First-principles data

With rVV10, we obtain for Ca4NaB3N6 (Im-3m) a hole mass (harmonic mean over directions) of 0.793 m_e.
With r²SCAN+rVV10, we obtain for Sn2Ge2STe3 (Pm) a hole mass (harmonic mean over directions) of 0.618 m_e and a highest zone-centre vibration of the computed cell of 260.0 cm⁻¹.